First-principles data

Cu(111) (clean surface), surface Cu atom (bonded to 9 Cu, and to O of the adsorbate; 0.1 Å above the adsorbate-free surface's top heavy atom) beside intact adsorbed CF3COOH, coverage 1.14 per nm² / PBEsol ΔSCF on r²SCAN+rVV10 geometries (remark: its lab check passed, but had no case like this) / E_B(Cu 2p3/2) (E_F = 0, calibrated to one experimental line) 932.47 eV / Cu 2p3/2 core-level shift with respect to the substrate line -0.34 eV